1. WAs2 [C2/m, no. 12], (001) in-plane biaxial strain of +2.4%, no out-of-plane cell relaxation: GGA-PBEsol density of states within about 0.2 eV of the Fermi level 0.440 states/eV per atom, energy relative to the unstrained cell 20.50 meV/atom, mean in-plane stress, positive in tension 7.708 GPa
2. VGa [Cmcm]: AM05 density of states within about 0.2 eV of the Fermi level 0.595 states/eV per atom, mean Fermi velocity 2.880 10⁵ m/s
3. SrNbO3 [Pm-3m, no. 221], with the lattice vectors of SrRuO3: r²SCAN density of states within about 0.2 eV of the Fermi level 0.220 states/eV per atom
4. BaNbAs2 [R-3m], on the lattice of BaNbP2: optB88-vdW density of states within about 0.2 eV of the Fermi level 0.613 states/eV per atom, mean Fermi velocity 3.720 10⁵ m/s